First-principles data

Formula; Space group; Functional; Remark; Result
KAuTe; Ibam; r2SCAN; -; heat of formation -0.73 eV/atom
LiThPtCd; F-43m; the learned potential PET-MAD, at its own relaxed structure and not DFT's; -; "V (MLIP-relaxed) 20.40 Å3/atom; formation energy after relaxation with a machine-learned potential only -0.652 eV/atom; ML-potential energy above competing phases at the potential's own optimised structure 180 meV per atom"
YThFe4Ge4; P4/mmm; r2SCAN; -; average volume per atom 17.3 Å3/atom
SrSmFeO4; Aem2; r2SCAN+U; -; heat of formation -2.90 eV/atom
La2Se3; P-3m1; r2SCAN; -; high-frequency dielectric constant ε∞ (r2SCAN) 7.01
YRh8; I4/mmm; PBE; -; average volume per atom 15.3 Å3/atom
Nb3Se2I4; Cc; a study of an altermagnet's splitting in HSE06 (with r2SCAN+rVV10's k-mesh correction); from a coarse k-mesh; HSE06 mean altermagnetic band splitting 0.061 eV
MgVSi2O6; R3; r2SCAN+U; -; "shear modulus μ 130 GPa; Young's modulus (Y) 326 GPa"
ThFeB4; P4/mmm; r2SCAN; -; magnetic moment per atom 0.00 μ_B/atom
MgGeO2(OH)2; Pm; r2SCAN+rVV10; -; average volume per atom 7.8 Å3/atom
Tl2PbHgSe4; I-42m; r2SCAN+rVV10; -; heat of formation -0.33 eV/atom
Cs8Co5O14; P321; r2SCAN+U; the magnetic order is undecided; "site magnetic moment (max.) 2.83 Bohr magnetons; volume magnetization μ0M 0.08 T; energy advantage of parallel spin alignment over the best alternative arrangement -276 meV per magnetic atom"
RbCoMnS3; C2221; r2SCAN; -; magnetic moment per atom 0.00 μ_B/atom
Cs2MnF6; Fm-3m; r2SCAN+rVV10; -; heat of formation -3.06 eV/atom
NaTlBr2; I41/amd; r2SCAN+rVV10; -; average volume per atom 31.6 Å3/atom
MnCoNi; P4/nmm; r2SCAN; -; calculated Eg 0.00 eV